formula & system & functional & remark & log10 of the uptake rate ratio of Mo(110) to ZrO$_2$ at 250 °C \\
\hline
Mo(110) (bare) versus the hydroxylated monoclinic ZrO$_2$($\bar{1}$11) surface (4.5 bridging OH groups per nm²) & initial uptake of MoCl5 after the inhibitor pyridine (100 Pa; a full layer wherever it stays), p$_{precursor}$ = 10 Pa & transition-state theory on rev-vdW-DF2//r2SCAN+rVV10 (no better than guessing on published processes) & this method missed its lab check on sticking probabilities; first steps on ideal surfaces, not a film's selectivity; this approach missed its lab check on selectivity; uptake on Mo(110) may be too high; uptake on ZrO2 may be too high & 0.0 \\